Within HISS, a (010)-oriented MgCd2STe2 surface (No. 44) (6.6 Å film) is found to have an EA of 3.48 eV.
Within r²SCAN, a (10-10)-oriented Ga3Al2SbN3As3 surface (No. 157) (5.1 Å film) is found to have an EA of 4.08 eV.